The (100) face of Fe1 Ni3 Pt4 in I4/mmm (slab thickness = 5.7 Å) was studied in HSE06, where its work function φ equals 4.8 eV.
Within LDA, Al6 Cu1 Ni3 in P3m1 is found to have an average DOS within approximately ±0.4 eV of the Fermi level of 0.224 states/eV per atom.